Computed values

We ran WC on the (110) surface of HfTaSi in No. 69 (6.7-Å-thick slab) and found that its work function is 3.51 eV.
When the (0001) surface of hcp Ag (9.5-Å-thick slab) is calculated with DFT-PBEsol, the work function is 4.63 eV. Experimentally, Ag (Fm-3m) has a work function of 4.6 eV.
We ran DFT-PBEsol on the (001) surface of Ni2GeSi in No. 4 (4.6-Å-thick slab) and found that its work function is 4.65 eV.
When the (11-20) surface of TaNbC2 in No. 187 (3.7-Å-thick slab) is calculated with DFT-PBEsol (remark: doubtful: the k-mesh, or the interpolation on it, may be too coarse), the work function is 4.00 eV.
When the (100) surface of Li3Mg2 in No. 12 (14.4-Å-thick slab) is calculated with DFT-PBE, the work function is 3.64 eV.
When the (0001) surface of Re in No. 194 (6.7-Å-thick slab) is calculated with WC, the work function is 5.13 eV. When Re (hcp, P63/mmc) is measured, the work function is 5.5 eV ((0001) face, highest reported value).
We ran DFT-r2SCAN on the (11-20) surface of ZrTiC2 in No. 166 (6.4-Å-thick slab) and found that its work function is 3.29 eV.
When the (100) surface of Ti2PtPdSi2 in No. 31 (5.7-Å-thick slab) is calculated with DFT-PBE, the work function is 4.47 eV.
When the (10-10) surface of CoAgSb2 in No. 164 (3.5-Å-thick slab) is calculated with DFT-PBEsol, the work function is 4.54 eV.
When the (110) surface of pyrite-type IrO2 (3.4-Å-thick slab) is calculated with vdW-DF2, the work function is 4.97 eV.
When the (111) surface of fluorite-type CoSi2 (12.3-Å-thick slab) is calculated with optB86b-vdW, the work function is 5.15 eV. Experimentally, CoSi2 (Fm-3m) has a work function of 4.4 eV (approximate mid-value of reported values).
When the (100) surface of Ca2CuO2Cl2 in I4/mmm (3.8 Å film) is calculated with DFT-PBEsol, the work function is 5.35 eV.
We ran DFT-PBEsol on the (11-20) surface of MoSiC2 in No. 156 (6.2-Å-thick slab) and found that its work function is 4.60 eV.
We ran DFT-PBEsol on the (100) surface of LiYAlSi2 in No. 44 (6.0-Å-thick slab) and found that its work function is 3.89 eV.
We ran RPBE on the (110) surface of WMoSi4 in C2/m (8.9 Å film) and found that its work function is 4.81 eV.
When the (001) surface of AuAg3 in Pmmn (5.0 Å film) is calculated with DFT-PBE, the work function is 4.75 eV.
When a sheet of VPBr in P63mc (1 layer) is calculated with PBE+D3(BJ) (remark: doubtful), the work function is 5.29 eV.
When the (100) surface of Ru2Ir in No. 71 (6.8-Å-thick slab) is calculated with RPBE, the work function is 3.92 eV.
We ran PBE+D3(BJ) on a 2D sheet of Pt2SSe2Te in No. 156 (2-layer) (remark: doubtful) and found that its work function is 4.68 eV.
We ran DFT-PBEsol on the (110) surface of TiNbCN in No. 123 (8.7-Å-thick slab) and found that its work function is 3.40 eV.
We ran DFT-PBE on the (100) surface of GdRuPdSi2 in No. 119 (4.1-Å-thick slab) and found that its work function is 4.14 eV.
We ran DFT-PBE on the (010) surface of Ti2SiGe in C2/m (5.5 Å film) and found that its work function is 4.09 eV.
We ran DFT-PBEsol on the (010) surface of PtPdGeSi in No. 11 (5.4-Å-thick slab) and found that its work function is 4.72 eV.
When the (110) surface of LaAu2Sn in Fm-3m (7.7 Å film) is calculated with DFT-PBE, the work function is 3.78 eV.
We ran DFT-PBE on the (110) surface of HfZr2CN2 in No. 107 (9.2-Å-thick slab) and found that its work function is 2.59 eV.
We ran DFT-PBEsol on a neutral N vacancy in a sheet of HfNBr (24-atom cell) (remark: doubtful) and found that its work function is 3.85 eV.
When a 2D sheet of Ta3Br8 is calculated with DFT-PBEsol, the work function is 4.04 eV.
When the (001) surface of orthorhombic Ni2Ge (3.6-Å-thick slab) is calculated with DFT-PBE, the work function is 4.48 eV.
We ran DFT-PBEsol on the (110) surface of TaMoCo2 in Pmmm (6.5 Å film) and found that its work function is 4.90 eV.
We ran DFT-r2SCAN on the (111) surface of Mg3Cd in No. 221 (10.0-Å-thick slab) and found that its work function is 4.02 eV.
When a 2D sheet of WRe2S6 is calculated with DFT-PBE, the work function is 4.03 eV.
When the (001) surface of ε-Ti2N in P42/mnm (4.5 Å film) is calculated with DFT (LDA), the work function is 3.73 eV.